Calculated properties

Formula; Space group; Case; Theory; Defect formation energy [eV]
ScAuIn5; P4/mmm, no. 123; neutral In vacancy (12-fold site), pure-element reservoirs, 28-atom supercell; DFT-PBEsol; 0.1
Li9NS3; Pm-3m, no. 221; neutral N-on-S antisite defect, pure-element reservoirs, 52-atom supercell; r2SCAN+D4; 5.0